SevenNet-0 (machine-learned potential) predicts that tetragonal AsTaO4 (#115) has an energy of formation of -1.82 eV/atom.
r²SCAN gives orthorhombic Ti4MgN5 (#71) an energy of formation of -1.81 eV/atom.
AM05 gives cubic RhLiRb2F6 (#225) (remark: doubtful: it includes the strain energy of another functional's geometry) an energy of formation of -2.56 eV/atom.
BLYP predicts that hexagonal La2Te2HF (#187) has an energy of formation of -2.07 eV/atom.
MACE-MPA-0 (machine-learned potential) predicts that rhombohedral Pb5Se6 (#166) (remark: doubtful: it includes the strain energy of another functional's geometry) has an energy of formation of -0.44 eV/atom.
MS0 predicts that tetragonal CdK2SiSe4 (#121) has an energy of formation of -0.80 eV/atom.
PET-OMat-S (machine-learned potential) predicts that BaPb3S4 (Cmmm) has an energy of formation of -0.92 eV/atom.
OFR2 gives rhombohedral CoMn3Nb2 (#166) (remark: doubtful: it includes the strain energy of another functional's geometry) an energy of formation of -0.17 eV/atom.
GGA-PBEsol predicts that monoclinic NbVCN (#12) has an energy of formation of -0.90 eV/atom.
PET-OMat-S (machine-learned potential) gives tetragonal Cu6RhNi (#123) an energy of formation of 0.03 eV/atom.
SOGGA predicts that monoclinic Zn2Pb4S3Se3 (#12) (remark: doubtful: it includes the strain energy of another functional's geometry) has an energy of formation of -0.44 eV/atom.
optB88-vdW gives rhombohedral Hg2Cd3Se4Te (#160) (remark: doubtful: it includes the strain energy of another functional's geometry) an energy of formation of -0.36 eV/atom.